Compound  Space group  System  Method  Result
Cd2S2Se3Zn3  R3m  (11-20) in-plane biaxial strain of +1%  DFT-HSE06  calculated band gap 1.64 eV
AuBaNaTe2  P2/c  -  optPBE-vdW  cell volume per atom 36.5 Å³ per atom
HgKPRb  P63mc  same cell size and shape as RbKNaP  DFT-r2SCAN  calculated band gap 0.00 eV
Cd3HgO6Zn2  P1  -  DFT-PBEsol  Hg–neighbour distance averaged over the 4 closest atoms 2.258 Å